Relaxed structures from a DFT study of interstitial Cu at the Ga core of the perfect 60° dislocation in GaAs (F-43m)

They can include metastable forms and reference structures, such as a clean host or a free molecule. Learned potentials proposed many of the starting structures, and made any amorphous part.

The defect in the dipole's cell (As288CuGa288, net moment 1 μB), relaxed in r2SCAN:
577
Lattice="18.9511 -19.7375 -0.8986 22.6495 19.7375 0.508 0 0 16.0337" pbc="T T T"
As 24.75 -0.455 -0.211
As 22.999 -3.721 0.018
Ga 18.332 -2.88 0.002
Ga 25.301 -2.881 0.026
Ga 23.171 -6.18 0.145
As 16.096 -3.754 0.087
As 20.651 -16.859 0.208
Ga 23.03 -16.024 0.205
As 23.192 -13.557 0.236
As 25.607 -10.272 0.233
Ga 20.924 -9.455 0.223
As 20.866 -6.997 0.165
As 27.956 -6.914 0.212
Ga 16.265 -6.194 0.224
As 30.342 -3.417 0.199
Ga 16.131 -16.031 0.264
As 16.278 -13.58 0.324
Ga 25.555 -12.764 0.253
Ga 18.582 -12.74 0.264
As 18.621 -10.286 0.266
Ga 27.952 -9.435 0.274
Ga 30.298 -5.977 0.279
Ga 14.067 -9.477 0.385
As 14.009 -7.056 0.39
Ga 11.641 -3.019 0.416
As 11.135 -0.645 0.385
As 11.783 -10.282 0.51
Ga 32.907 -2.739 0.469
Ga 9.47 -6.371 0.619
As 7.157 -7.052 0.723
As 9.467 -3.988 0.743
As 40.436 -0.436 0.658
As 33.643 -0.349 0.68
Ga 36.002 0.432 0.669
As 36.476 2.865 0.834
Ga 5.166 -2.856 0.875
Ga 1.205 0.443 1.044
Ga 32.111 3.99 1.034
Ga 34.44 7.052 0.961
As 5.707 -0.44 1.071
Ga 8.133 0.331 1.067
As 8.823 2.744 1.139
As 32.126 6.375 1.059
As 29.857 3.199 1.229
Ga 27.565 7.055 1.23
Ga 29.809 10.277 1.162
Ga 11.357 3.45 1.268
As 11.314 6.003 1.253
Ga 13.65 6.923 1.331
As 13.654 9.446 1.278
As 27.522 9.481 1.252
Ga 15.999 10.272 1.349
As 16.059 12.761 1.349
Ga 25.327 13.588 1.341
Ga 25.45 3.732 1.412
As 18.403 6.152 1.413
As 25.312 6.179 1.355
Ga 20.709 6.982 1.41
As 20.666 9.444 1.379
Ga 22.971 10.28 1.353
As 23.023 12.738 1.379
Ga 18.419 13.557 1.392
As 18.617 16.023 1.449
As 25.499 16.041 1.418
As 14.443 -0.543 1.548
Ga 30.295 0.832 1.497
As 16.251 2.835 1.469
As 23.209 2.858 1.517
Ga 18.553 3.686 1.501
Ga 20.994 16.865 1.46
Ga 16.672 0.386 1.675
As 21.344 -0.444 1.766
As 28.226 -0.341 1.806
Ga 23.596 0.417 1.762
As 19.512 -3.72 2.029
Ga 21.786 -2.884 1.993
As 26.593 -3.657 2.07
Ga 14.929 -2.929 2.074
Ga 28.926 -2.733 2.114
Ga 19.542 -16.021 2.219
Ga 22.04 -12.734 2.241
As 22.091 -10.269 2.229
Ga 24.42 -9.454 2.227
As 17.415 -7.016 2.228
As 24.383 -6.98 2.165
Ga 19.693 -6.174 2.161
Ga 26.708 -6.133 2.19
As 17.207 -16.882 2.254
As 19.711 -13.564 2.261
Ga 15.173 -12.734 2.341
As 29.116 -10.316 2.297
Ga 17.479 -9.462 2.275
As 31.471 -6.883 2.31
As 15.194 -10.299 2.373
Ga 12.867 -6.263 2.412
Ga 33.849 -6.119 2.449
As 12.746 -3.851 2.4
Ga 10.635 -9.517 2.538
As 34.011 -3.636 2.498
As 10.61 -7.12 2.597
Ga 36.448 -2.863 2.562
Ga 32.468 0.691 2.602
As 36.999 -0.438 2.686
Ga 39.37 0.422 2.677
Ga 6.07 -6.209 2.752
Ga 8.458 -3.095 2.79
Ga 35.435 3.774 2.848
As 6.155 -3.777 2.853
As 35.532 6.2 2.936
As 2.271 -0.416 3.045
As 33.15 3.036 2.963
As 9.048 -0.728 3.093
Ga 4.65 0.437 3.075
As 5.207 2.864 3.106
Ga 7.655 3.621 3.138
Ga 30.985 7.121 3.092
As 30.961 9.522 3.147
Ga 28.722 3.941 3.237
As 7.76 6.113 3.163
As 28.699 6.342 3.248
Ga 10.138 6.891 3.236
As 12.667 2.705 3.312
As 24.111 9.452 3.349
Ga 12.484 10.323 3.26
Ga 26.395 10.296 3.277
As 26.424 12.734 3.325
Ga 13.145 0.235 3.431
As 26.575 2.921 3.447
Ga 14.988 3.636 3.43
As 14.877 6.123 3.359
As 21.882 6.159 3.419
Ga 17.205 6.967 3.403
Ga 24.163 7.002 3.366
As 17.176 9.445 3.363
Ga 19.506 10.264 3.382
As 19.566 12.731 3.396
Ga 21.896 13.564 3.393
Ga 24.429 16.889 3.438
As 19.766 2.858 3.532
Ga 22.041 3.703 3.506
As 22.092 16.023 3.456
As 17.891 -0.447 3.73
Ga 20.149 0.41 3.729
Ga 27.035 0.51 3.746
As 24.814 -0.426 3.803
As 23.009 -3.708 4.026
Ga 18.331 -2.881 4.011
Ga 25.312 -2.863 4.028
As 16.096 -3.755 4.096
As 20.65 -16.86 4.215
Ga 23.029 -16.025 4.214
As 23.19 -13.558 4.244
As 25.605 -10.274 4.241
Ga 20.925 -9.453 4.231
As 20.87 -6.992 4.173
As 27.953 -6.919 4.217
Ga 16.264 -6.195 4.232
Ga 23.176 -6.171 4.152
As 30.322 -3.428 4.188
Ga 16.116 -16.036 4.266
As 16.272 -13.582 4.33
Ga 25.554 -12.765 4.261
Ga 18.577 -12.741 4.271
As 18.621 -10.286 4.274
Ga 27.95 -9.437 4.281
Ga 30.291 -5.982 4.28
Ga 14.066 -9.48 4.392
As 14.008 -7.059 4.398
Ga 11.642 -3.018 4.425
As 11.136 -0.643 4.395
As 11.782 -10.29 4.516
Ga 32.855 -2.72 4.483
Ga 9.471 -6.367 4.629
As 33.435 -0.289 4.634
As 7.159 -7.047 4.733
As 40.432 -0.439 4.673
Ga 35.866 0.448 4.659
As 9.468 -3.985 4.753
As 36.452 2.865 4.829
Ga 5.167 -2.858 4.882
Ga 32.136 3.958 4.996
Ga 34.44 7.042 4.96
As 5.709 -0.441 5.079
Ga 8.135 0.33 5.075
Ga 1.203 0.443 5.056
As 8.823 2.743 5.147
As 32.13 6.35 5.061
As 29.891 3.135 5.186
Ga 29.811 10.284 5.174
Ga 11.357 3.451 5.277
As 11.314 6.003 5.261
Ga 13.649 6.924 5.338
Ga 27.553 7.09 5.272
As 13.654 9.447 5.285
As 27.517 9.506 5.279
Ga 25.33 13.584 5.346
Ga 25.437 3.747 5.445
As 18.404 6.153 5.421
As 25.309 6.192 5.375
Ga 20.711 6.982 5.418
As 20.667 9.444 5.386
Ga 15.998 10.273 5.357
Ga 22.973 10.279 5.361
As 23.024 12.736 5.386
As 16.059 12.762 5.358
Ga 18.419 13.557 5.403
As 25.5 16.037 5.425
As 16.253 2.835 5.478
As 23.204 2.861 5.534
Ga 18.556 3.686 5.51
As 18.615 16.022 5.463
Ga 20.991 16.863 5.471
As 14.444 -0.543 5.558
Ga 16.672 0.386 5.686
As 21.359 -0.44 5.775
As 28.256 -0.357 5.8
Ga 23.615 0.422 5.763
As 19.516 -3.716 6.037
Ga 21.791 -2.881 6.002
Ga 30.241 0.914 6.047
As 26.597 -3.655 6.077
Ga 14.93 -2.929 6.083
Ga 28.94 -2.767 6.125
Ga 19.538 -16.021 6.224
Ga 22.039 -12.733 6.248
As 22.091 -10.268 6.237
Ga 24.421 -9.452 6.234
As 17.418 -7.013 6.236
As 24.385 -6.976 6.172
Ga 19.696 -6.17 6.169
Ga 26.711 -6.135 6.196
As 17.199 -16.883 6.255
As 19.709 -13.563 6.267
Ga 15.18 -12.727 6.348
As 29.115 -10.317 6.304
Ga 17.482 -9.458 6.283
As 31.469 -6.884 6.314
As 15.198 -10.294 6.381
Ga 12.868 -6.264 6.42
As 12.747 -3.852 6.408
Ga 10.637 -9.52 6.544
Ga 33.845 -6.116 6.453
As 33.998 -3.626 6.495
As 10.611 -7.122 6.604
Ga 36.435 -2.859 6.568
As 36.933 -0.423 6.663
Ga 39.333 0.424 6.671
Ga 32.543 0.734 6.718
Ga 6.071 -6.206 6.762
Ga 8.458 -3.094 6.799
As 6.156 -3.775 6.862
Ga 35.461 3.791 6.853
As 35.538 6.213 6.944
As 33.173 3.079 6.973
As 9.048 -0.727 7.102
As 2.276 -0.418 7.05
Ga 4.653 0.436 7.082
As 5.207 2.864 7.114
Ga 7.655 3.621 7.146
Ga 30.995 7.113 7.09
Ga 28.767 3.901 7.218
As 7.76 6.113 7.171
Ga 10.138 6.891 7.244
As 30.963 9.515 7.152
As 12.667 2.705 7.319
As 28.717 6.31 7.253
Ga 12.484 10.321 7.268
Ga 26.389 10.31 7.298
As 26.422 12.745 7.339
Ga 13.143 0.234 7.439
Ga 14.986 3.637 7.437
As 14.876 6.123 7.366
As 21.88 6.16 7.431
Ga 17.204 6.966 7.41
Ga 24.158 7.009 7.382
As 17.177 9.444 7.37
As 24.109 9.457 7.362
Ga 19.506 10.263 7.39
As 19.568 12.729 7.403
Ga 21.898 13.562 7.401
Ga 24.431 16.887 7.444
As 19.766 2.858 7.543
As 26.599 2.917 7.456
Ga 22.04 3.704 7.522
As 22.094 16.021 7.463
As 17.899 -0.444 7.738
Ga 20.16 0.412 7.738
As 24.828 -0.429 7.813
Ga 27.05 0.504 7.762
As 23.015 -3.706 8.036
Ga 18.334 -2.878 8.02
Ga 25.32 -2.866 8.04
As 16.099 -3.752 8.105
As 20.646 -16.859 8.22
Ga 23.027 -16.024 8.22
As 25.604 -10.274 8.249
Ga 20.928 -9.45 8.239
As 20.873 -6.989 8.182
As 27.951 -6.921 8.226
Ga 16.266 -6.192 8.24
Ga 23.179 -6.169 8.161
As 30.317 -3.444 8.209
Ga 16.134 -16.03 8.274
As 16.278 -13.577 8.338
As 23.189 -13.558 8.251
Ga 25.553 -12.765 8.269
Ga 18.582 -12.737 8.279
As 18.623 -10.282 8.282
Ga 27.95 -9.44 8.29
Ga 30.291 -5.999 8.29
Ga 14.069 -9.477 8.4
As 14.01 -7.055 8.406
Ga 11.642 -3.019 8.433
As 11.136 -0.644 8.403
As 11.785 -10.284 8.525
Ga 32.838 -2.771 8.499
Ga 9.471 -6.37 8.637
As 7.159 -7.051 8.741
As 40.421 -0.435 8.66
As 33.47 -0.334 8.682
Ga 35.908 0.458 8.693
As 9.468 -3.987 8.761
As 36.47 2.876 8.838
Ga 5.168 -2.856 8.891
Ga 32.149 3.977 9.007
Ga 34.446 7.05 8.969
As 5.712 -0.441 9.087
Ga 8.137 0.331 9.084
Ga 1.198 0.444 9.054
As 32.133 6.365 9.074
As 8.823 2.744 9.155
As 29.921 3.117 9.215
Ga 29.812 10.279 9.179
Ga 11.357 3.45 9.285
As 11.314 6.003 9.269
Ga 13.649 6.924 9.346
Ga 27.563 7.071 9.272
As 13.653 9.446 9.293
As 27.521 9.492 9.283
As 18.401 6.152 9.429
As 25.313 6.188 9.382
Ga 20.707 6.982 9.428
As 20.665 9.443 9.395
Ga 15.998 10.271 9.363
Ga 22.969 10.28 9.372
As 23.024 12.737 9.396
As 16.058 12.761 9.361
Ga 18.418 13.558 9.408
Ga 25.327 13.591 9.358
As 25.501 16.042 9.434
As 16.249 2.835 9.486
As 23.22 2.862 9.543
Ga 18.551 3.686 9.518
Ga 25.457 3.744 9.459
As 18.613 16.024 9.462
Ga 20.991 16.864 9.475
As 14.441 -0.544 9.564
Ga 16.669 0.386 9.69
As 21.373 -0.436 9.784
As 28.292 -0.351 9.824
Ga 23.634 0.424 9.78
As 19.52 -3.713 10.046
Ga 21.796 -2.877 10.011
As 26.603 -3.651 10.09
Ga 14.929 -2.929 10.09
Ga 19.543 -16.019 10.234
As 22.093 -10.266 10.246
Ga 24.423 -9.45 10.243
As 17.421 -7.009 10.245
As 24.387 -6.973 10.182
Ga 19.699 -6.167 10.178
Ga 26.714 -6.133 10.208
Ga 28.948 -2.769 10.152
As 17.205 -16.878 10.269
As 19.712 -13.561 10.276
Ga 22.042 -12.731 10.256
As 29.115 -10.319 10.313
Ga 17.487 -9.453 10.292
As 31.469 -6.89 10.326
Ga 30.228 0.959 10.258
Ga 15.192 -12.717 10.358
As 15.202 -10.286 10.39
Ga 12.868 -6.264 10.428
As 12.747 -3.852 10.417
Ga 33.848 -6.132 10.462
As 34.005 -3.645 10.504
Ga 10.639 -9.519 10.554
As 10.611 -7.121 10.614
Ga 36.445 -2.867 10.576
As 36.976 -0.433 10.674
Ga 39.367 0.427 10.677
Ga 32.707 0.777 10.719
Ga 6.07 -6.208 10.769
Ga 8.458 -3.095 10.807
As 6.155 -3.777 10.87
Ga 35.503 3.818 10.862
As 33.213 3.131 10.983
As 35.549 6.232 10.955
As 9.047 -0.728 11.111
As 2.274 -0.415 11.051
Ga 4.652 0.437 11.086
As 5.207 2.864 11.12
Ga 30.995 7.121 11.104
Ga 7.655 3.621 11.153
As 7.759 6.112 11.179
As 30.965 9.521 11.162
As 12.666 2.705 11.328
Ga 28.801 3.907 11.26
As 28.722 6.315 11.265
Ga 10.138 6.89 11.253
Ga 12.484 10.317 11.277
Ga 26.389 10.307 11.299
As 26.421 12.743 11.344
Ga 13.143 0.234 11.447
Ga 14.985 3.636 11.446
As 14.875 6.123 11.375
As 21.878 6.16 11.437
Ga 17.203 6.965 11.418
Ga 24.157 7.004 11.389
As 17.175 9.443 11.377
As 24.109 9.455 11.368
Ga 19.504 10.262 11.398
As 19.568 12.728 11.408
Ga 21.897 13.563 11.408
As 19.763 2.858 11.547
As 26.622 2.924 11.469
Ga 22.038 3.704 11.525
As 22.096 16.022 11.467
Ga 24.431 16.891 11.452
As 17.891 -0.447 11.74
Ga 20.15 0.411 11.737
As 24.849 -0.421 11.834
Ga 27.08 0.51 11.792
As 23.017 -3.702 12.044
Ga 18.332 -2.88 12.027
As 16.096 -3.754 12.112
Ga 25.324 -2.862 12.055
As 20.651 -16.857 12.23
Ga 23.03 -16.023 12.229
Ga 20.93 -9.448 12.248
As 20.874 -6.988 12.19
As 27.951 -6.921 12.237
Ga 16.264 -6.194 12.249
Ga 23.181 -6.167 12.171
As 30.318 -3.441 12.229
Ga 16.145 -16.021 12.292
As 16.283 -13.57 12.349
As 23.191 -13.557 12.26
Ga 25.555 -12.765 12.277
Ga 18.587 -12.734 12.289
As 18.626 -10.28 12.291
As 25.605 -10.274 12.258
Ga 27.951 -9.44 12.299
Ga 30.293 -5.999 12.303
Ga 14.066 -9.48 12.411
As 14.008 -7.058 12.415
Ga 11.642 -3.019 12.442
As 11.135 -0.644 12.412
As 11.781 -10.291 12.535
Ga 32.845 -2.78 12.499
Ga 9.471 -6.369 12.645
Cu 31.078 0.86 12.607
As 7.158 -7.049 12.749
As 33.554 -0.351 12.695
As 40.446 -0.439 12.667
Ga 35.998 0.486 12.703
As 9.467 -3.987 12.769
Ga 5.167 -2.856 12.899
As 36.476 2.901 12.862
Ga 32.122 3.965 13.03
Ga 34.443 7.04 12.986
As 5.707 -0.44 13.095
Ga 8.133 0.33 13.092
Ga 1.212 0.444 13.061
As 32.127 6.355 13.083
As 8.822 2.743 13.164
As 29.953 2.947 13.197
Ga 29.809 10.282 13.188
Ga 11.356 3.45 13.293
As 11.313 6.002 13.278
Ga 27.552 7.083 13.272
As 13.653 9.445 13.304
As 27.517 9.5 13.287
As 18.402 6.152 13.437
As 25.31 6.182 13.387
Ga 13.649 6.922 13.356
Ga 20.708 6.982 13.435
As 20.665 9.444 13.403
Ga 15.999 10.266 13.372
Ga 22.97 10.281 13.379
As 23.023 12.738 13.404
As 16.061 12.754 13.371
Ga 18.421 13.551 13.415
Ga 25.327 13.589 13.365
As 25.499 16.041 13.442
As 16.25 2.834 13.493
As 23.209 2.862 13.544
Ga 18.552 3.686 13.525
Ga 25.451 3.733 13.465
As 18.624 16.016 13.467
Ga 21 16.863 13.481
As 14.442 -0.544 13.573
Ga 16.671 0.385 13.699
As 21.347 -0.443 13.779
Ga 23.599 0.421 13.771
As 28.32 -0.343 13.873
Ga 21.789 -2.883 14.017
As 19.514 -3.718 14.053
As 26.597 -3.657 14.102
Ga 14.929 -2.93 14.099
Ga 19.548 -16.019 14.244
As 24.385 -6.978 14.191
Ga 19.695 -6.171 14.186
Ga 26.711 -6.135 14.219
Ga 28.937 -2.761 14.173
As 17.214 -16.878 14.28
As 19.714 -13.561 14.286
Ga 22.043 -12.732 14.266
As 22.092 -10.267 14.255
As 29.115 -10.317 14.323
Ga 17.483 -9.458 14.301
Ga 24.422 -9.452 14.252
As 17.417 -7.013 14.253
As 31.47 -6.884 14.338
Ga 15.185 -12.724 14.37
As 15.199 -10.291 14.399
Ga 12.866 -6.266 14.437
As 12.746 -3.853 14.425
Ga 33.851 -6.13 14.468
As 34.02 -3.646 14.503
Ga 10.632 -9.524 14.562
As 10.608 -7.125 14.621
Ga 36.46 -2.867 14.575
As 37.026 -0.442 14.68
Ga 39.393 0.424 14.681
Ga 6.069 -6.207 14.778
Ga 8.457 -3.094 14.816
Ga 32.75 0.741 14.763
As 6.154 -3.776 14.878
Ga 30.257 0.674 14.932
Ga 35.47 3.8 14.899
As 33.167 3.118 15.015
As 35.542 6.22 14.97
As 9.046 -0.727 15.119
As 2.272 -0.415 15.066
Ga 4.651 0.437 15.098
As 5.207 2.864 15.13
Ga 30.98 7.108 15.11
Ga 7.654 3.621 15.163
Ga 28.778 3.846 15.221
As 7.76 6.113 15.188
As 28.713 6.271 15.229
As 30.958 9.511 15.168
As 12.666 2.705 15.337
Ga 10.138 6.891 15.262
Ga 12.484 10.32 15.287
Ga 26.389 10.308 15.307
As 14.876 6.122 15.384
As 21.879 6.159 15.445
Ga 17.204 6.965 15.428
Ga 24.159 7.005 15.393
As 17.176 9.443 15.388
As 24.109 9.455 15.375
Ga 19.505 10.263 15.407
As 19.567 12.729 15.42
As 26.421 12.743 15.353
Ga 21.897 13.564 15.417
Ga 13.144 0.234 15.456
As 26.6 2.868 15.459
Ga 14.986 3.636 15.454
Ga 22.036 3.702 15.532
As 22.094 16.023 15.48
Ga 24.43 16.89 15.462
As 19.762 2.858 15.555
Ga 20.152 0.41 15.748
As 17.893 -0.446 15.751
Ga 26.975 0.421 15.787
